Calculated properties

the (110) tetragonal AgCuMgSiS$_{4}$ surface [I$\bar{4}$] (slab: large) was studied in the study of adsorption in HSE06 (starting from r2SCAN's structures), where its H$_{2}$O adsorption energy (HSE06) equals -1.68 eV.
Within the study of adsorption in HSE06 (starting from r2SCAN's structures), the (20$\bar{1}$) face of monoclinic manganese titanium oxide (MnTi$_{7}$O$_{16}$) [P2$_{1}$/m] is found to have a H$_{2}$O adsorption energy (HSE06) of -0.76 eV, a NH$_{3}$ adsorption energy (HSE06) of -1.28 eV and a ΔE$_{ad}$(H$_{2}$O) − ΔE$_{ad}$(NH$_{3}$) from hybrid DFT (HSE06) of 0.52 eV.